CaSb2F12, neutral missing F atom (site 5 of 6) in a sheet, 30-atom cell
functional: HISS
remark: doubtful
electron affinity (EA): 6.3 eV

TiRhCu (space group I4mm)
functional: HSE03
computed band gap: 0.0 eV

sodalite-type Ca4Al6O13
functional: PBEsol+D3(BJ)
computed largest spacing between adjacent energy levels near the Fermi level: 3.953 eV
computed HOMO-LUMO energy gap ΔEHL: 3.953 eV

Cs2Fe4SbP3 (space group Amm2)
functional: PBEsol
volume: 21 Å³/atom

FrNa2SbS4 (space group I-42m), neutral Na vacancy, 32-atom cell
functional: N12
net μ_spin per cell: 0.988 μB
maximum local spin moment: 0.069 μB

HfTi2C (space group Cmmm)
functional: PBEsol
E_form: -0.5 eV atom⁻¹

RuNbO4 (space group P-421m), (100) surface, 9.6 Å film
functional: HSE06
remark: doubtful
computed band gap: 0.9 eV

Ti2TeSe6 (space group C2/m)
functional: LDA
remark: doubtful: it includes the strain energy of another functional's geometry
E_form: -0.7 eV atom⁻¹